Simulation summary

formula  symmetry  case  expt.  functional  remark  result
Si3Ge2Sn  P3m1  (11-20) surface, 6.0 Å film, hydrogen-capped  -  PBEsol  -  surface energy relative to the bulk and H2 molecules 0.209 J/m²
orthorhombic Ge$_{3}$Si$_{4}$  Imm2  As dopant on a Si site (site 6 of 8), 1 of 16 replaced  -  LDA  -  substitution energy 0.50 eV
HfZrO4  C2/m  Sb substituting for Zr, 25% Sb  -  r2SCAN+D3(BJ)  -  computed widest gap near the Fermi level 2.608 eV; computed gap between filled and empty levels 0.363 eV
LaNi2Si  R-3m  (11-20) surface, 8.0 Å film  -  PBE  doubtful: it includes the strain energy of another functional's geometry  surface energy 1.39 J/m2
tetragonal KRbCl$_{2}$ (110) surface  P4/mmm  9.8 Å thin film  -  r2SCAN+SOC  doubtful: it includes the strain energy of another functional's geometry  surface energy 0.14 J/m2
tetragonal SnO  -  two-dimensional structure, layer count 1  SnO (P4/nmm): electron affinity = 3.8 eV (printed film about 4 nm thick, UPS)  LDA  -  electron affinity 2.81 eV
trigonal Ga$_{3}$InAs$_{2}$Sb$_{2}$ (11-20) surface  P3m1  4.3 Å thin film  -  PET-MAD-S 1.6 (machine-learned potential)  -  surface energy 0.38 J/m2
rhombohedral GaAlN$_{2}$ (10-10) surface  R-3m  5.1 Å thin film  -  PBE  -  mean distance to the nearest neighbour 1.834 Å; distance between the film's outermost nuclei 7.018 Å; shortest distance between two atoms 1.769 Å